cubic Laves phase ZrMo2, V_Zr⁰, supercell size: 24 atoms, chemical potential limit: Mo-rich by GGA-PBEsol -> formation energy 5.3 eV
Ba2ZrSnO6 (space group Fm-3m), neutral Sn-on-Zr antisite, 40-atom cell, from the pure elements by AM05 (remark: doubtful: it includes the strain energy of another functional's geometry) -> formation energy 5.4 eV
Mg6ZnO7 (space group C2/m), neutral Mg vacancy (site 2 of 3), 42-atom cell, from the pure elements by r²SCAN (remark: doubtful: it includes the strain energy of another functional's geometry) -> formation energy 8.7 eV
Al2 B6 Fe1 (space group C2/m), V_B⁰ (site 1 of 3), vs. pure elements, 27 atoms/cell by GGA-PBEsol -> formation energy 2.1 eV
PtTe (space group R-3m), neutral Te-on-Pt antisite, 28-atom cell, Pt-rich by MACE-MPA-0 (machine-learned potential) (remark: doubtful: it includes the strain energy of another functional's geometry) -> formation energy 1.8 eV
Al1 N2 O1 Ta1 (space group Cc), O_i⁰, vs. pure elements, 40 atoms/cell by GGA-PBE -> formation energy -0.2 eV
Ni1 Ru1 Si4 (space group P4/mmm), Si_Ni⁰, vs. pure elements, 24 atoms/cell by SevenNet-0 (machine-learned potential) -> formation energy 1.7 eV
IrNi3Si4 (space group Pm), neutral Ir interstitial, 32-atom cell, from the pure elements by GGA-PBE -> formation energy 2.1 eV